We ran r2SCAN on a (100)-oriented surface of orthorhombic TbNiAl₂ [Cmcm, orthorhombic] (outermost layer TbNiAl₂, subsurface TbNiAl₂) and found that its direction-averaged surface stress (tensile positive) is 2.0 N/m. We ran r2SCAN on the (010) surface of La2Mo3O12 [C2/c] (ending in 2 O over 4 O) and found that its direction-averaged surface stress (tensile positive) is 0.2 N/m. When a (110)-oriented surface of cubic nickel arsenic sulfide [P2₁3, cubic] (outermost layer S, subsurface Ni₂AsS) is calculated with r2SCAN, the direction-averaged surface stress (tensile positive) is 2.1 N/m. We ran r2SCAN on a (100)-oriented surface of cubic BaPtGe [P2₁3, cubic] (outermost layer Ge, subsurface Ba) and found that its direction-averaged surface stress (tensile positive) is 0.6 N/m. We ran r2SCAN on a (210)-oriented surface of orthorhombic TiNiGe [Pnma, orthorhombic] (outermost layer Ge, subsurface Ti) and found that its direction-averaged surface stress (tensile positive) is 1.9 N/m. When a (100)-oriented surface of epsilon-AuSn₂ (outermost layer Au, subsurface Sn) is calculated with r2SCAN, the direction-averaged surface stress (tensile positive) is 1.1 N/m. We ran r²SCAN+rVV10 on a (100)-oriented surface of orthorhombic GST124 [Pbam, orthorhombic] (outermost layer Sb, subsurface Te and Te) and found that its direction-averaged surface stress (tensile positive) is 0.2 N/m. When the (100) surface of Mg2Rh5GeB2 [P4/mbm] (ending in Rh over Mg) is calculated with r2SCAN, the direction-averaged surface stress (tensile positive) is 2.1 N/m. We ran r2SCAN on a (001)-oriented surface of tetragonal MgTiN₂ [I4₁/amd, tetragonal] (outermost layer N, subsurface MgTi) and found that its direction-averaged surface stress (tensile positive) is 3.8 N/m. We ran r2SCAN on a (0001)-oriented surface of hexagonal lithium arsenide [P6₃/mmc, hexagonal] (outermost layer Li, subsurface LiAs) and found that its direction-averaged surface stress (tensile positive) is 0.6 N/m. We ran r2SCAN on a (110)-oriented surface of orthorhombic Mo₉Se₁₁ (outermost layer Se (out of MoSe₃), subsurface Se, 2 Mo, MoSe₂ (out of MoSe₃) and Mo) and found that its direction-averaged surface stress (tensile positive) is 0.0 N/m. When a (100)-oriented surface of FeB-type thorium monosilicide (outermost layer Th, subsurface Si) is calculated with r2SCAN, the direction-averaged surface stress (tensile positive) is 2.0 N/m. When the (11-20) surface of In6Bi [R-3] (ending in In over In and In) is calculated with r2SCAN, the direction-averaged surface stress (tensile positive) is 0.0 N/m. When a (110)-oriented surface of orthorhombic Fe₅Pt [Cmmm, orthorhombic] (outermost layer half a plane of Fe, subsurface Fe and Fe) is calculated with r2SCAN, the direction-averaged surface stress (tensile positive) is 0.5 N/m. We ran r²SCAN+rVV10 on the (10-1) surface of monoclinic NbTe2 [C2/m] (ending in Te over Nb) and found that its direction-averaged surface stress (tensile positive) is 0.6 N/m. We ran r2SCAN on a (100)-oriented surface of tetragonal Ca₂SnGe₂ [P4/mbm, tetragonal] (outermost layer Ca, subsurface Ge) and found that its direction-averaged surface stress (tensile positive) is 0.4 N/m.